Within DFT (r2SCAN), Al2InGaN4 (C2/m) is found to have a bulk modulus of 237 GPa.
Mn2TaP2 (I4/mmm) (cell parameters taken from ZrMn2P2) was studied in optPBE-vdW, where its density of states within about 0.2 eV of the Fermi level equals 1.028 states/eV per atom.
MnFeCo4Ga2 (P4/mmm) was studied in MACE-MPA-0 (machine-learned potential), where its formation energy equals -0.2 eV per atom.
Al7Ni2Co3Pt2 (P2/m) (strained +4.5% in shear between [010] and [100]) was studied in DFT-PBEsol, where its mean distance to the nearest neighbour equals 2.445 Å, its shortest distance from Pt to its first shell of neighbours equals 2.554 Å and its longest distance from Pt to its first shell of neighbours equals 2.940 Å.